According to r²SCAN, NiMn₃ (#194) (remark: without LO-TO splitting) has a highest zone-center phonon of 301 cm⁻¹.
At the r²SCAN level, sulfohalite (Na₆S₂O₈ClF) (remark: without LO-TO splitting) shows a highest zone-center phonon of 1129 cm⁻¹.